formula	space group	system	functional	remark	²⁷Al isotropic hyperfine coupling constant [MHz]	²⁷Al dipolar hyperfine coupling b (A_∥ = a_iso + 2b) [MHz]
2H-aluminum nitride	-	C(N)-Sc(Al) complex, charge 0, spin 1/2, about C3v symmetry, nucleus: Al with 3 N at 1.88 to 1.90 Å and 1 C at 1.95 Å, 1.95 Å from the atom with the most spin, mean of 3 alike	DD-PBE0 on HSE06 geometries	the isotropic part lacks core polarization	-26.0	1.75
alpha-alumina	R-3c, No. 167	C(Al)-Ga(Al) complex, charge +2, spin 1/2, about C1 symmetry, nucleus: Al with 6 O at 1.83 to 1.97 Å, 1.86 Å from the atom with the most spin	hybrid DFT (HSE06)	the isotropic part lacks core polarization	-26.8	1.19